Simulation summary

Compound & System & Theory & Remark & Core-level W 4f7/2 binding energy (from the Fermi level, calibrated to one measured line) [eV] & Core-level W 4f7/2 binding-energy shift (relative to the substrate's own line) [eV] \\
\hline
adsorbate-free W(110) & surface W atom (bonded to H and 10 W, and to C of the adsorbate; level with the adsorbate-free surface's top heavy atom; one of 4 alike) beside reacted HfCp2Me2 (split into C10H10Hf (on W) and 2 × CH3 (on W)), coverage 0.88 per nm² & RPBE ΔSCF on r²SCAN+rVV10 geometries & its lab check passed, but had no case like this; other products may be lower & 31.21 & -0.18 \\